DFT results

- Si3N4/Si(111) interface, N atom (bonded to 1 H at 1.01 Å and 2 Si at 1.69 to 1.76 Å; 1.1 Å into the amorphous Si3N4 from the interface) in a stack: r²SCAN ΔSCF on HSE06 geometries (remark: atoms' shifts narrowly missed their lab check; one small model of the interface) N 1s BE shift (reference: mean peak position inside the amorphous Si3N4 film) 0.19 eV
- pre-reaction complex of the gas-phase addition MoO2I2 + HCHO → Mo(HCOO)(OH)I2, total electron spin 0: r²SCAN-D4//ωB97X-D3(BJ) (remark: not checked against measurements) H − H(separated reactants) at 298 K -26.6 kJ mol⁻¹